C4H12Br6O4Ta2 (P-1), at 1 GPa / rVV10 (remark: without LO-TO splitting) / highest-frequency Γ mode without LO–TO splitting 3089 cm⁻¹
Cd5PbS5Te (P3m1) / MACE-MPA-0 (machine-learned potential) (remark: without LO-TO splitting) / highest-frequency Γ mode without LO–TO splitting 270 cm⁻¹
monoclinic Mn₃Cd₁₁ (C2/m) / SevenNet-l3i5 (machine-learned potential) (remark: without LO-TO splitting) / highest-frequency Γ mode without LO–TO splitting 131 cm⁻¹
HgSnBi2 (I-42d) / PET-OMAD-S (machine-learned potential) (remark: without LO-TO splitting) / highest-frequency Γ mode without LO–TO splitting 141 cm⁻¹
B2 FeRh (Pm-3m) / PET-OMat-S (machine-learned potential) (remark: without LO-TO splitting) / highest-frequency Γ mode without LO–TO splitting 191 cm⁻¹
trigonal BaSrS₂O₈ (P-3m1) / PBEsol (remark: without LO-TO splitting) / highest-frequency Γ mode without LO–TO splitting 1142 cm⁻¹
tetragonal Fe₃Mn₂ (I4/mmm) / MEAM (force field) (remark: without LO-TO splitting) / highest-frequency Γ mode without LO–TO splitting 267 cm⁻¹
orthorhombic CaYAg₂Ga₄ (Amm2) / PET-MAD-S 1.6 (machine-learned potential) (remark: without LO-TO splitting) / highest-frequency Γ mode without LO–TO splitting 222 cm⁻¹